Calculated properties

crystal, system, functional, remark, result
C on B's site beside a vacancy of N in free-standing monolayer h-BN, -, dielectric-dependent range-separated hybrid r2SCAN, the conduction band edge is a weakly bound state; such values missed their lab check, transition level ε(+2/+1) measured down from the CBM 7.32 eV; transition level ε(+1/0) measured down from the CBM 4.75 eV; transition level ε(0/-1) measured down from the CBM 1.24 eV
O-site N dopant in amorphous InGaZnO (In/Ga/Zn = 4/1/1), "at an O site originally bonded to Zn at 2.02 Å, In at 2.16 Å, In at 2.16 Å, In at 2.39 Å", HSE06 (relaxed in HSE06), "a learned potential made the glass; not checked against measurements, and a related check on crystals missed; one site in one model", transition level ε(+1/0) measured down from the CBM 0.80 eV; transition level ε(0/-1) measured down from the CBM 0.64 eV; transition level ε(+1/-1) measured from the VBM 1.51 eV; transition level ε(+1/0) measured from the VBM 1.43 eV; transition level ε(0/-1) measured from the VBM 1.59 eV
amorphous In-Zn-O (In:Zn = 2:1) containing one interstitial O2 molecule, "at a site beside a void where it rests at charge 0 as a triplet O2 molecule, with O bonded to no metal, and O bonded to no metal", DFT (r2SCAN), "a learned potential made the glass; not checked against measurements, and a related check on crystals missed; one site in one model; in a larger cell the conduction band may take its electrons", transition level ε(0/-2) measured down from the CBM 0.02 eV; transition level ε(-1/-2) measured down from the CBM -0.42 eV
N on O's site in amorphous InGaZnO4 (cooled at 3 K/ps), "at an O site originally bonded to Ga at 1.88 Å, Zn at 2.02 Å, Zn at 2.10 Å, In at 2.29 Å", HISS, "a learned potential made the glass; not checked against measurements, and a related check on crystals missed; a single hole may be bound too weakly; one site in one model", transition level ε(0/-1) measured down from the CBM 1.22 eV; transition level ε(0/-1) measured from the VBM 2.28 eV
chlorine incorporated in place of oxygen in the amorphous Ga2O3 network, "at an O site originally bonded to Ga at 1.81 Å, Ga at 1.89 Å, Ga at 1.90 Å", hybrid DFT (HSE06), "a learned potential made the glass; not checked against measurements; one site in one model; the ion has left its site, so it's more like an interstitial near a neutral vacancy", transition level ε(+1/-1) measured down from the CBM 0.32 eV
interstitial O in amorphous In-Ga-Zn-O with an In:Ga:Zn atomic ratio of 2:1:3, "at a site where it rests at charge 0 as a peroxide ion, with O bonded to Zn at 1.95 Å, Zn at 1.97 Å, Zn at 2.43 Å, and O bonded to Zn at 1.95 Å, In at 2.22 Å", HSE06 (relaxed in HSE06), "a learned potential made the glass; not checked against measurements, and a related check on crystals missed; the RPA puts such levels lower in energy; one site in one model", transition level ε(0/-2) measured down from the CBM 0.74 eV
F on O's site in amorphous In-Ga-Zn oxide (In:Ga:Zn = 5:1:3), "at an O site originally bonded to Zn at 1.91 Å, Zn at 1.98 Å, In at 2.16 Å, In at 2.23 Å", HSE06 (relaxed in HSE06), a learned potential made the glass; not checked against measurements; one site in one model, transition level ε(+1/-1) measured down from the CBM -1.55 eV
amorphous indium gallium oxide (In:Ga = 1:1 in atomic ratio) with interstitial oxygen, "at a site where it rests at charge 0 as a peroxide ion, with O bonded to Ga at 1.92 Å, Ga at 2.08 Å, In at 2.56 Å, and O bonded to Ga at 2.07 Å, In at 2.12 Å", DD-PBE0, "a learned potential made the glass; not checked against measurements, and a related check on crystals missed; one site in one model", transition level ε(0/-2) measured down from the CBM 1.11 eV; transition level ε(0/-2) measured from the VBM 2.66 eV
O-site N dopant in amorphous InGaZnO (In/Ga/Zn = 2/1/1), "at an O site originally bonded to Ga at 1.84 Å, Zn at 1.86 Å, In at 2.14 Å", DFT (r2SCAN), "a learned potential made the glass; not checked against measurements, and a related check on crystals missed; a single hole may be bound too weakly; one site in one model; includes a lasting rearrangement of the glass", transition level ε(+1/0) measured down from the CBM 0.24 eV; transition level ε(+1/0) measured from the VBM 1.08 eV
substitutional N on the O site in amorphous Ga-Zn-O (Ga:Zn = 1:5), "at an O site originally bonded to Ga at 1.87 Å, Zn at 2.02 Å, Zn at 2.03 Å, Zn at 2.12 Å", HISS, "a learned potential made the glass; not checked against measurements, and a related check on crystals missed; one site in one model", transition level ε(+1/-1) measured down from the CBM 1.57 eV; transition level ε(+1/-1) measured from the VBM 1.83 eV
oxygen vacancy in amorphous indium–gallium oxide (In:Ga atomic ratio 1:5), mean over 3 sites with 4 Ga around the O site, hybrid DFT (HSE06), a learned potential made the glass; not checked against measurements; the RPA puts such levels lower in energy, "transition level ε(+2/0) measured down from the CBM -0.20 eV; (+2/0) charge transition level below the conduction band minimum, after any downhill hop in each charge state -0.36 eV; EC − ε(+2/0), both charge states at one site -0.20 eV"
V_O in a-In-Ga-Zn-O (In:Ga:Zn = 1:1:2), mean over 3 sites with 2 In + 2 Zn around the O site, hybrid DFT (HSE06), "a learned potential made the glass; not checked against measurements; the RPA puts such levels lower in energy; some of its traps are shallow in r2SCAN, and may ionise in a larger cell", "EC − ε(+2/0), both charge states at one site 0.39 eV"
O-site F dopant in amorphous InGaZnO (In/Ga/Zn = 1/1/4), mean over sites, HISS, "a learned potential made the glass; not checked against measurements; some of its traps are shallow in r2SCAN, and may ionise in a larger cell", transition level ε(+1/-1) measured down from the CBM -0.49 eV
O-site F dopant in amorphous InGaZnO (In/Ga/Zn = 3/1/1), "at an O site originally bonded to Ga at 1.86 Å, Zn at 2.06 Å, In at 2.34 Å, In at 2.48 Å", HSE06 (relaxed in HSE06), a learned potential made the glass; not checked against measurements; one site in one model, transition level ε(+1/-1) measured down from the CBM -1.15 eV
N on O's site in amorphous In-Ga-Zn oxide (In:Ga:Zn = 1:4:1), mean over sites, DFT (r2SCAN), "a learned potential made the glass; not checked against measurements, and a related check on crystals missed; the RPA puts such levels lower in energy", transition level ε(+1/-1) measured down from the CBM 0.88 eV
an O vacancy in amorphous In2O3, 180-atom sample no. 7, HISS, a learned potential made the glass; not checked against measurements, "E_CBM − ε(+2/0), each charge state in its own ground-state site -0.15 eV"
substitutional F on the O site in amorphous In-Ga-O (In:Ga = 3:1), "at an O site originally bonded to In at 2.15 Å, In at 2.16 Å, In at 2.17 Å, In at 2.21 Å", HISS, a learned potential made the glass; not checked against measurements; one site in one model; in a larger cell the conduction band may take its electrons, transition level ε(+1/-1) measured down from the CBM -0.49 eV
amorphous gallium zinc oxide (Ga:Zn = 5:1 in atomic ratio) with interstitial oxygen, "at a site where it rests at charge 0 as a peroxide ion, with O bonded to Ga at 1.87 Å, and O bonded to Ga at 1.87 Å, Ga at 2.11 Å", HISS, "a learned potential made the glass; not checked against measurements, and a related check on crystals missed; one site in one model; includes a lasting rearrangement of the glass", transition level ε(0/-2) measured down from the CBM 2.21 eV; transition level ε(0/-2) measured from the VBM 2.42 eV
O-site N dopant in amorphous InGaZnO (In/Ga/Zn = 2/3/1), "at an O site originally bonded to Ga at 1.88 Å, Ga at 2.02 Å, Zn at 2.12 Å, In at 2.22 Å", hybrid DFT (HSE06), "a learned potential made the glass; not checked against measurements, and a related check on crystals missed; a single hole may be bound too weakly; one site in one model", transition level ε(+1/0) measured down from the CBM 1.36 eV; transition level ε(0/-1) measured down from the CBM 1.30 eV; transition level ε(+1/0) measured from the VBM 1.38 eV; transition level ε(0/-1) measured from the VBM 1.43 eV
an O vacancy in amorphous In-Ga-Zn oxide (In:Ga:Zn = 1:3:2), 168-atom sample no. 5, HISS, a learned potential made the glass; not checked against measurements, "E_CBM − ε(+2/0), each charge state in its own ground-state site 0.33 eV"
V_O in a-In-Ga-Zn-O (In:Ga:Zn = 2:1:2), mean over samples, HISS, a learned potential made the glass; not checked against measurements, "E_CBM − ε(+2/0), each charge state in its own ground-state site -0.01 eV"
interstitial O in amorphous In-Ga-Zn-O with an In:Ga:Zn atomic ratio of 3:1:2, "at a site where it rests at charge 0 as a peroxide ion, with O bonded to Zn at 2.02 Å, and O bonded to Zn at 1.93 Å, Ga at 1.98 Å, In at 2.39 Å", HSE06 (relaxed in HSE06), "a learned potential made the glass; not checked against measurements, and a related check on crystals missed; one site in one model", transition level ε(0/-1) measured down from the CBM 0.72 eV; transition level ε(-1/-2) measured down from the CBM 0.98 eV; transition level ε(0/-2) measured from the VBM 1.40 eV; transition level ε(0/-1) measured from the VBM 1.53 eV; transition level ε(-1/-2) measured from the VBM 1.27 eV
interstitial O in amorphous In-Zn oxide (In:Zn = 1:1), "at a site where it rests at charge 0 as a peroxide ion, with O bonded to Zn at 2.04 Å, In at 2.21 Å, Zn at 2.27 Å, and O bonded to Zn at 2.07 Å, In at 2.17 Å, Zn at 2.28 Å", HISS, "a learned potential made the glass; not checked against measurements, and a related check on crystals missed; one site in one model", transition level ε(0/-2) measured down from the CBM 0.90 eV; transition level ε(0/-2) measured from the VBM 1.93 eV
an O vacancy in amorphous In-Zn oxide (In:Zn = 5:1), mean over 7 sites with 3 In around the O site, hybrid DFT (HSE06), "a learned potential made the glass; not checked against measurements; the RPA puts such levels lower in energy; leaves out sites that trap nothing; some of its traps are shallow in r2SCAN, and may ionise in a larger cell", "(+2/0) charge transition level below the conduction band minimum, after any downhill hop in each charge state -0.72 eV; EC − ε(+2/0), both charge states at one site -0.09 eV"
O-site N dopant in amorphous InGaZnO (In/Ga/Zn = 10/1/1), "at an O site originally bonded to In at 2.11 Å, In at 2.18 Å, In at 2.20 Å, In at 2.44 Å", HSE06 (relaxed in HSE06), "a learned potential made the glass; not checked against measurements, and a related check on crystals missed; the RPA puts such levels lower in energy; one site in one model", transition level ε(+1/-1) measured down from the CBM 0.16 eV
"peroxide O-O dimer (self-trapped holes, defect charge +2) in amorphous In-Ga-O (1:2 In:Ga)", "on atoms within a few Å of an O site at the top of the valence band, originally bonded to Ga at 1.95 Å, In at 2.14 Å, In at 2.23 Å", DFT (r2SCAN), "a learned potential made the glass; not checked against measurements, and a related check on crystals missed; one site in one model", transition level ε(+2/0) measured down from the CBM 1.29 eV; transition level ε(+2/0) measured from the VBM 0.54 eV
N on O's site in amorphous Ga-Zn oxide (Ga:Zn = 1:1), "at an O site originally bonded to Ga at 1.88 Å, Ga at 1.88 Å, Ga at 1.97 Å", HSE06 (relaxed in HSE06), "a learned potential made the glass; not checked against measurements, and a related check on crystals missed; the RPA puts such levels lower in energy; one site in one model", transition level ε(+1/-1) measured down from the CBM 1.58 eV
N on O's site in amorphous In-Ga-Zn oxide (In:Ga:Zn = 1:2:1), "at an O site originally bonded to Zn at 1.93 Å, Zn at 1.94 Å, Zn at 2.01 Å, Ga at 2.02 Å", HSE06 (relaxed in HSE06), "a learned potential made the glass; not checked against measurements, and a related check on crystals missed; one site in one model", transition level ε(+1/0) measured down from the CBM 1.00 eV; transition level ε(0/-1) measured down from the CBM 0.85 eV; transition level ε(+1/-1) measured from the VBM 1.69 eV; transition level ε(+1/0) measured from the VBM 1.61 eV; transition level ε(0/-1) measured from the VBM 1.76 eV
oxygen vacancy in amorphous gallium–zinc oxide (Ga:Zn atomic ratio 1:2), 156-atom sample no. 3, DD-PBE0, a learned potential made the glass; not checked against measurements, "E_CBM − ε(+2/0), each charge state in its own ground-state site 0.78 eV"